First-principles data

Compound, Space group, Case, Functional, Result
Ag3BiTe3, R-3, -, HSE06 hybrid DFT, calculated bandgap energy 1.28 eV
Sc2CF2, P-3m1, H_{i} defect, "r2SCAN+rVV10, against HSE06's band edges", "donor energy level below the bottom of the conduction band 0.30 eV; energy of the defect's acceptor level (E_VBM = 0) 1.55 eV; deepest defect energy level (above the VBM or below the CBM, whichever is closer) 0.30 eV; ΔE_form(H_i, q = +1) at the VBM -0.06 eV"
hafnium diselenide (HfSe2), P-3m1, -, HSE06+D3, mean atomic volume 23.7 Å³/atom
MgBeSn2P4, I-4, Sc_{Sn} defect, "the study of a defect (r2SCAN, against HSE06's band edges)", ΔE_f of the defect at midgap under optimal growth conditions for its formation 1.63 eV; mid-gap defect formation energy minimised over sites and allowed chemical potentials 1.63 eV
hexagonal gallium(III) sulfide, -, Fe_{Ga} defect, "the study of a defect (r2SCAN, against HSE06's band edges)", ΔE_f of the defect at midgap under optimal growth conditions for its formation 0.48 eV
VCr3Ga2C2, P3m1, -, r2SCAN meta-GGA, mean atomic volume 11.5 Å³/atom
BeHgSi2P4, I-4, -, "the study of doping limits (r2SCAN, against HSE06's band edges)", n-type Fermi-level pinning position below the conduction band edge 0.36 eV; p-type doping limit above the VBM 0.50 eV
FeCo2, P4/mmm, -, r2SCAN meta-GGA, rms Fermi velocity 5.31 10⁵ m/s; ω_p (E ∥ a) 6.81 eV; ω_p (E ∥ b) 6.81 eV; c-axis plasma frequency 7.07 eV